Computed values

Y₄SnTeSe₂ (No. 10) by HSE06 hybrid DFT -> calculated E_g^SOC 0.00 eV